DFT results

Hf3ZrSe8 in R-3m by N12 → hole mass (harmonic mean over directions) 0.259 m_e
Si2H6O2S in Cmcm by LAK (remark: doubtful: it includes the strain energy of another functional's geometry) → energy of formation -0.3 eV per atom
CoPd6 in C2/m by EAM (force field) → bulk modulus 202 GPa
Ge20H46N2O2Zn2 in P-1 by rVV10 → bulk modulus 9 GPa